[r2SCAN+rVV10] α-cristobalite SiO2(101) with 4.9 single silanols per nm², band of the symmetric N-C stretch of CH3 bonded to N (3 modes per cell) at the reacting site after the step Hf-O-H* + Zr(NMe2)4 → Hf-O-Zr(NMe2)3* + HNMe2 (earlier: HfCl4 binds at O-H and loses Cl as HCl, then H2O replaces the grafted group's Cl with OH, releasing HCl (three times)), 1.6 nm² cell (remark: not checked against measurements; the product may have lower forms): per-cell infrared absorption intensity for light polarized normal to the surface = 120 km/mol
[r2SCAN+rVV10] otherwise hydrogen-terminated Si(110) surface, band of the bend of SiH bonded to Si (mixed with the bend of SiH bonded to three Si; one mode per cell) at the reacting site after the step SiH3* → SiH* + H2(g) (at two bonded surface atoms (Si-SiH3 and Si-H)), 1.3 nm² cell (remark: not checked against measurements; the product may have lower forms): per-cell infrared absorption intensity for light polarized normal to the surface = 0.5 km/mol
[DFT-PBEsol] β-phase Si₃N₄ (0001) surface with areal densities of 6.0 NH₂/nm² and 6.0 NH/nm², band of the antisymmetric N-H stretch of hydrogen-bonded NH2 bonded to Si (one mode per cell) at the reacting site after the step N-H* + N-Hf(NH2)3* → (N)2Hf(NH2)2* + NH3 (earlier: HfCl4 binds at N-H and loses Cl as HCl, then NH3 replaces the grafted group's Cl with NH2, releasing HCl (three times)), 1.5 nm² cell (remark: not checked against measurements; the product may have lower forms; rough, from few k-points): absolute IR intensity A per cell (E ∥ surface, both directions summed) = 92 km/mol
[r2SCAN+rVV10] a-InGaZnO₄ with 6.9 surface OH sites per nm², band of the Si-H stretch of SiH3 bonded to O (the 2nd highest in wavenumber of 3 such; one mode per cell) at the reacting site after the step O-H* + SiH3(NiPr2) → O-SiH3* + HNiPr2, 1.2 nm² cell (remark: not checked against measurements; one small patch, and a learned potential made the glass; the product may have lower forms): per-cell infrared absorption intensity for light polarized normal to the surface = 32 km/mol
[DFT-PBEsol] clean (111) surface of rhodium, band of the Hf-Cl stretch of Cl bonded to Hf (one mode per cell) at the reacting site after the step HfCl4 → HfCl3* + Cl*, 1.0 nm² cell (remark: not checked against measurements; the product may have lower forms): per-cell infrared absorption intensity for light polarized normal to the surface = 21 km/mol
[HSE06-D3(BJ)] hydroxylated monoclinic HfO2(001), with 7.6 bridging OH per nm², band of the O-H stretch of hydrogen-bonded OH bonded to two Hf (4 modes per cell), 1.1 nm² cell (remark: not checked against measurements): per-cell infrared absorption intensity for light polarized normal to the surface = 23 km/mol